First-principles data

formula; space group; case; theory; remark; Voronoi atomic spin population ρ [electrons]
4H-SiC; #186; Be_Si-Ti_Si complex, 4H polytype, charge -1, spin 1/2, on the hexagonal site of Si and the quasi-cubic site of Si, about C1 symmetry, nucleus: Si with 4 C at 1.86 to 1.90 Å, 1.86 Å from the atom with the most spin, the highest in isotropic coupling's size of 3 such; PBEsol on HSE06 geometries; -; 0.009
HfZrO4; #7; C_O-La_Zr complex, polar orthorhombic phase, Hf and Zr in alternate (001) planes, charge 0, spin 1/2, on the O site with 1 Hf and 2 Zr at a mean 2.11 Å, about C1 symmetry, nucleus: C with 1 O at 1.44 Å, 1 Hf at 2.16 Å, 2 Zr at 2.18 to 2.88 Å and 1 La at 2.53 Å, part of the defect and with the most spin; r2SCAN on HSE06 geometries; -; 0.679
baddeleyite-type HfO2; -; Zr_Hf-Zr_Hf complex, charge -1, spin 1/2, about C1 symmetry, nucleus: Zr with 7 O at 2.10 to 2.27 Å, part of the defect, 3.29 Å from the atom with the most spin; PBEsol on HSE06 geometries; -; 0.206
c-Si; -; Pt_Si-Na_i complex, charge 0, spin 1/2, about C1 symmetry, nucleus: Si with 1 Pt at 2.32 Å and 3 Si at 2.33 to 2.38 Å, 2.32 Å from the atom with the most spin; r2SCAN on HSE06 geometries; the ground state is unsure; 0.106